First-principles data

| Compound | Space group | Theory | Shear modulus [GPa] | Young's modulus [GPa] |
|---|---|---|---|---|
| IrHf₃N | Cmcm, orthorhombic | DFT-r2SCAN | 99 | 255 |
| Rh₆LaSb₄ | P6̄m2, hexagonal | DFT-r2SCAN | 50 | 137 |
| Hg₂Ti₄N | Fd3̄m, cubic | r2SCAN+rVV10 | 55 | 146 |
| Y4IrCu3 | Pmm2 | DFT-r2SCAN | 25 | 68 |
| Au₂Sb₃ | R3̄m, rhombohedral | r2SCAN+rVV10 | 26 | 70 |
| La3Ni3Si7 | Amm2 | DFT-r2SCAN | 73 | 180 |
| Ni₂MgSb | Fm3̄m, cubic | DFT-r2SCAN | 47 | 125 |
| ReSn₇Ag₃₂Se₃₂ | Cm, monoclinic | r2SCAN+rVV10 | 10 | 28 |
| Zr₄Sr₄O₁₁ | Pm, monoclinic | r2SCAN+rVV10 | 81 | 205 |
| PtMo₅Ta₆ | Immm, orthorhombic | DFT-r2SCAN | 106 | 279 |
| V₁₆Se₁₅I | Cm, monoclinic | DFT-r2SCAN | 44 | 113 |
| Zr6C5O | C2/m | DFT-r2SCAN | 173 | 413 |
| MgZn15V16O48 | P1 | r2SCAN+U | 49 | 133 |
| weberite-type GaMgAg₂F₇ | - | DFT-r2SCAN | 31 | 82 |
| GaNiLi₃ | R3m, rhombohedral | DFT-r2SCAN | 24 | 62 |
| CuCaAs₂ | Pnma, orthorhombic | DFT-r2SCAN | 28 | 73 |
| YVB4 | Pbam | r2SCAN+rVV10 | 207 | 471 |
| La31Pb | Pm-3m | DFT-r2SCAN | 12 | 32 |
| Sc₅Sb₄Se | Immm, orthorhombic | r2SCAN+rVV10 | 46 | 114 |
| VTi₄Si₃ | P3̄1m, trigonal | DFT-r2SCAN | 100 | 248 |
| SnK₂Te₃ | P1̄, triclinic | r2SCAN+rVV10 | 6 | 16 |
| NiMgSb₂ | P3̄m1, trigonal | DFT-r2SCAN | 34 | 89 |
| Mn₃Ti₂Si | P6₃/mmc, hexagonal | DFT-r2SCAN | 105 | 237 |
| PbBi2S4 | R-3m | r2SCAN+rVV10 | 23 | 58 |
| Sn₂Tl₂S₃ | C2/c, monoclinic | r2SCAN+rVV10 | 11 | 29 |
| LaNi3In2 | P-62m | DFT-r2SCAN | 34 | 93 |
| Ba2PaP3 | C2/m | DFT-r2SCAN | 32 | 82 |
| Li₁₂Fe₃SnH₄P₈O₃₂ | P1̄, triclinic | r2SCAN+U | 37 | 95 |
| In₂TeS₄ | I4/m, tetragonal | DFT-r2SCAN | 16 | 38 |
| Sn₂Ba₃ | P4₃2₁2, tetragonal | DFT-r2SCAN | 16 | 41 |
| PbPtS | P213 | DFT-r2SCAN | 54 | 140 |
| C15 Pt₂Ca | Fd3̄m, cubic | DFT-r2SCAN | 64 | 169 |